one-shot HSE06 on r2SCAN+rVV10 orbitals and geometries gives an M-phase (P21/c) HfO2 (-111) film with 6 layers of metal ions and vacuum on both sides (bare, doped with 1 Zr for Hf per 44 Å² cell, dopants in the outermost cation layer) (remark: not checked against measurements; the k-mesh can miss a band edge) an ionization energy of the surface near the dopants of 7.56 eV, an ionization potential on the side away from the dopants of 7.60 eV, an electron affinity χ on the dopant side of 2.15 eV, an EEA at the face opposite the dopant side of 2.20 eV and a calculated bandgap (counting any surface states) of 5.40 eV. r2SCAN+rVV10 gives a T-phase (P42/nmc) ZrO2 (100) film with 8 layers of metal ions and vacuum on both sides (2 adsorbed H2O per face per 37 Å² surface unit cell, indices based on a 3.6 × 3.6 × 5.2 Å unit cell) (remark: not checked against measurements; sensitive to the arrangement of H; the k-mesh can miss a band edge) an ionization energy averaged over both surfaces of 5.54 eV, a χ (mean of both faces) of 1.01 eV and a calculated bandgap (counting any surface states) of 4.54 eV. r2SCAN+rVV10 predicts that an M-phase (P21/c) HfO2 (010) film with 6 layers of metal ions and vacuum on both sides (after replacement of 2 O with 2 NH per 26 Å² on each of the two surfaces) (remark: the same calculation in HSE06 missed its lab check; sensitive to the arrangement of H; the k-mesh can miss a band edge) has a bulk-referenced ionization potential (average of the two surfaces) of 5.79 eV.